Computed values

1. Ca2FeSi2 (C2/m): r2SCAN meta-GGA volume 21 Å³/atom